According to PBEsol ΔSCF on r2SCAN+rVV10 geometries, a surface Zr atom (bonded to 6 O, and to N of the adsorbate; 1.8 Å below the adsorbate-free surface's top heavy atom; one of 2 alike) beside reacted benzotriazole (split into C6H4N3 (on Zr) and H (on O)) on ($\bar{1}$11)-oriented monoclinic ZrO$_2$ after surface hydroxylation (4.5 × 10¹⁴ OH/cm² in bridging sites) (surface coverage 0.75 nm⁻²) (remark: its lab check passed, but had no case like this; other products may be lower; less sure for a transition metal in a compound) has a core-level Zr 3d5/2 binding-energy shift (relative to the substrate's own line) of 0.01 eV.
According to rev-vdW-DF2, Al(CH$_3$)$_2$F* dissociation to Al(CH$_3$)$_2$* + F* on the IrAl(110) surface exposing both Al and Ir (remark: this method puts whole depositions too far uphill) has a reaction energy (each species adsorbed separately) of 1.03 eV.
According to RPBE//rev-vdW-DF2, CH$_3$I adsorbed on the N/Ti-terminated TiN(100) surface (remark: the same calculation in rev-vdW-DF2 missed its lab check) has an adsorption energy (negative if bound) of 0.11 eV and a formation energy (against CH4(g), HI(g) and H2(g)) of 0.85 eV.
According to BEEF-vdW on rescaled rev-vdW-DF2 geometries, substitutional Hf at the Mo site 4.1 Å below the Si-terminated Mo$_3$Si(110) surface (remark: the same calculation in rev-vdW-DF2 missed its lab check on pure metals) has a substitution energy (Hf taken from solid Hf, Mo returned to solid Mo) of -0.08 eV.
According to r2SCAN on r2SCAN+rVV10 geometries, a T-phase (P42/nmc) HfO$_2$ (101) film with 2 layers of metal ions and vacuum on both sides (H$_2$O adsorbed on both surfaces at 4 per 45 Å² each, indexed to lattice parameters 3.6, 3.6 and 5.2 Å) (remark: not checked against measurements) has an energy of the crystal that it was cut from relative to the bulk monoclinic (P21/c) phase of 147.5 meV per cation.
According to HSE06 ΔSCF on r2SCAN+rVV10 geometries, a C atom (in C4H11O3Si; bonded to 2 H, O and C; one of 2 alike) of the adsorbed product of the step O-Si(OEt)3* + H2O → O-Si(OH)(OEt)2* + EtOH (earlier: Si(OEt)4 binds at O-H and loses OEt as EtOH) on silanol-terminated SiO$_2$ (α-cristobalite, (101) face) with 4.9 single ≡Si–OH sites per nm² (surface coverage 0.61 nm⁻²) (remark: not checked against measurements; the product may have lower forms) has a core-level C 1s binding-energy shift (relative to C bonded to 2 H, O and C in gaseous Si(OEt)4) of 0.18 eV.
At the ωB97X-D3(BJ) level, gaseous Sn(NH2)2⁻ (doublet, anion of: diamidotin) shows a Hirshfeld charge on the Sn atom of -0.28 e, a Hirshfeld charge on each amido ligand of -0.36 e, a Hirshfeld spin population on the Sn atom of 0.87, a lowest Hirshfeld spin population on one amido ligand of 0.06 and a highest Hirshfeld spin population on one amido ligand of 0.07.
At the ωB97M-V//ωB97X-D3(BJ) level, the gas-phase dissociation GeMe2(OMe)2⁺ → GeMe(OMe)2 + CH3⁺ (remark: not checked against measurements) shows a dissociation energy at 0 K of 4.17 eV.